DFT results

crystal & symmetry & case & method & remark & result \\
\hline
Pd7In & Fm-3m & Ag substituting for In, 1 in 4 & r²SCAN-L & - & DOS near E$_F$ (about ±0.4 eV) 1.229 states/eV per atom \\
HfTi$_2$Te$_2$Se$_4$ & C2/c & - & r²SCAN+D3(BJ) & - & DOS near E$_F$ (about ±0.4 eV) 0.329 states/eV per atom; HfTi$_2$Se$_6$–HfTi$_2$Te$_6$ mixing energy (P$\bar{3}$1c endmembers as reference) 9.905 meV/atom \\
MnNiN2 & I-42d & Pt substituting for Ni, 1 in 8 & rMS-RPBEl & - & DOS near E$_F$ (about ±0.4 eV) 0.674 states/eV per atom \\
BaIr2Sn2 & I4/mmm & - & PBEsol & - & DOS near E$_F$ (about ±0.4 eV) 0.394 states/eV per atom \\
PdCuP$_2$O$_7$ & C2 & - & BEEF-vdW & not the ground state & DOS near E$_F$ (about ±0.4 eV) 0.518 states/eV per atom; spin polarization near E$_F$ -6.68 %; largest atomic spin magnetic moment 0.658 μ_B \\
Ti$_6$NiAl$_2$ & P$\bar{6}$2m & - & PBEsol & - & DOS near E$_F$ (about ±0.4 eV) 1.114 states/eV per atom \\
Y6AsP4Bi & C2/m & - & r2SCAN & - & DOS near E$_F$ (about ±0.4 eV) 0.106 states/eV per atom; Y$_6$As$_5$Bi–Y$_6$P$_5$Bi mixing energy (C2/m endmembers as reference) 3.246 meV/atom \\
Cr2B & I4/mcm & Cl substituting for B, 25% Cl & PBEsol & - & DOS near E$_F$ (about ±0.4 eV) 0.895 states/eV per atom \\
CaRh$_2$Si$_2$ & I4/mmm & point defect Ge$_{Si}$, 1 out of 10 & HSE06 & - & DOS near E$_F$ (about ±0.4 eV) 0.249 states/eV per atom \\
Mg$_2$ZnSb$_2$ & P3m1 & neutral point defect Mg$_{Zn}$, 45-atom supercell & PBEsol & - & DOS near E$_F$ (about ±0.4 eV) 0.129 states/eV per atom \\
V$_4$AlC$_2$P & P$\bar{6}$m2 & point defect Si$_{C}$, 1 out of 8 & rev-vdW-DF2 & - & DOS near E$_F$ (about ±0.4 eV) 0.551 states/eV per atom \\
Si3GeSn2 & P3m1 & Al substituting for Si (site 5 of 6), 1 in 18 & r²SCAN+rVV10 & - & DOS near E$_F$ (about ±0.4 eV) 0.129 states/eV per atom \\
La4Cu4AsP3 & Imm2 & - & PBEsol & - & DOS near E$_F$ (about ±0.4 eV) 0.613 states/eV per atom; LaCuP–LaCuAs mixing energy (P63/mmc endmembers as reference) 2.793 meV/atom \\
MnSn$_2$SbO$_8$ & Cmmm & point defect Ga$_{Sn}$, 1 out of 4 & LDA & - & DOS near E$_F$ (about ±0.4 eV) 0.148 states/eV per atom; spin polarization near E$_F$ 13.53 %; total magnetic moment per cell 6.573 μ_B; largest atomic spin magnetic moment 3.322 μ_B \\
Ti2WSi2 & P4/mbm & neutral W vacancy, 30-atom cell & PBEsol & - & DOS near E$_F$ (about ±0.4 eV) 0.511 states/eV per atom \\
SnMoS$_3$Se & C2/m & - & HISS & - & DOS near E$_F$ (about ±0.4 eV) 0.258 states/eV per atom \\